We ran Boltzmann transport at a constant relaxation time (r2SCAN's bands fitted to HSE06's, with spin-orbit coupling) on Ni3Co2Ti4ScLi3Ge5 [P1, #1] and found that its peak power factor with electrons at 600 K for 10 fs is 20.2 μW/(cm K²), its peak power factor with electrons at 600 K for 10 fs along the best axis is 31.1 μW/(cm K²), its peak power factor with holes at 600 K for 10 fs is 50.1 μW/(cm K²), its peak power factor with holes at 600 K for 10 fs along the best axis is 58.7 μW/(cm K²), its conductivity mass with 10²¹ electrons per cm³ at 600 K is 2.03 mₑ and its Seebeck coefficient with 10²¹ electrons per cm³ at 600 K from the bands alone is -120 μV/K.